First-principles data

crystal, theory, atomic volume [Å³/atom]
Ruddlesden-Popper bilayer calcium ruthenate, r2SCAN, 12.1